Computed values

RPBE predicts that an isolated Rh adatom on Rh(111) biaxially compressed by 3% (remark: the same calculation in r2SCAN+rVV10 missed its lab check on metal adatoms) has an Ead, free-atom reference (negative for exothermic adsorption) of -3.666 eV.
GGA-PBEsol predicts that a single Mo adatom on W(110) with Ga in a quarter of its top layer (remark: the same calculation in r2SCAN+rVV10 missed its lab check on metal adatoms; the added element's arrangement is assumed) has an Ead, free-atom reference (negative for exothermic adsorption) of -5.789 eV.
GGA-PBEsol gives an isolated Mo adatom on Cu(100) with 25% Ru in the top layer (remark: the same calculation in r2SCAN+rVV10 missed its lab check on metal adatoms; the adatom is metastable, as it's lower once it enters or rearranges the surface; the added element's arrangement is assumed) an Ead, free-atom reference (negative for exothermic adsorption) of -5.110 eV.
r2SCAN+rVV10 gives a single Mo adatom on one pseudomorphic layer of Nb grown on Ta(110) (remark: this method missed its lab check on metal adatoms; the added element's arrangement is assumed) an Ead, free-atom reference (negative for exothermic adsorption) of -4.307 eV.